We ran DFT (r2SCAN) on an In atom (bonded to 5 O; to 4 O without the defect; 3.88 Å from the defect) at interstitial H (charge +1; as a hydroxyl; nearest metals Zn at 2.4 Å, In at 2.6 Å, In at 2.7 Å, Ga at 2.9 Å and In at 3.4 Å) in low-density non-crystalline InGaZnO$_4$ (mass density 5.53 g/cm³) (remark: not checked against measurements; a learned potential made the glass; includes a lasting rearrangement of the glass; without the cell's charged background, about 0.2 eV higher per unit of positive charge; with the core hole its sign may differ) and found that its ΔE$_B$(In 1s, initial state) with respect to the pristine-film In average is 0.18 eV and its initial-state In 1s core-level binding energy shift relative to the same atom in the defect-free structure is 0.02 eV.